Simulation summary

compound; space group; system; theory; result
LaPt2ZnSi; P4/nmm, no. 129; neutral Pt on the Si site, cell size N_atoms = 30; HSE; N(E) within ~0.4 eV of E_F 0.491 states/eV per atom
Nb2B3; C2/c; Hf substituting for Nb (12-fold site), 1 in 20; GGA-PBEsol; N(E) within ~0.4 eV of E_F 0.276 states/eV per atom
Mg6CoSn2; P-62m, no. 189; -; r²SCAN; N(E) within ~0.4 eV of E_F 0.415 states/eV per atom
HfCuSn; P31m; Au substituting for Cu, 1 in 9; r²SCAN+D3(BJ)-ATM+SOC; N(E) within ~0.4 eV of E_F 0.425 states/eV per atom
RhPtNiAl3; P4mm, no. 99; Ge on the Al site (next to 6 Al, 4 Pt and 4 Rh), 1 out of 12; GGA-PBEsol; N(E) within ~0.4 eV of E_F 0.412 states/eV per atom
Hf6CuZn5; C2/m, no. 12; Au on the Zn site (site 1 of 3), 1 out of 10; r²SCAN+SOC; N(E) within ~0.4 eV of E_F 0.607 states/eV per atom
Mn2CoBi3S6; C2/m, no. 12; -; r²SCAN; "N(E) within ~0.4 eV of E_F 0.391 states/eV per atom; DOS spin polarization near E_F 61.20 %; max. atomic spin moment m_s 3.855 μ_B"
Pd2Si; P31m, no. 157; Sn on the Si site (site 2 of 2), 1 out of 9; HSE; N(E) within ~0.4 eV of E_F 0.172 states/eV per atom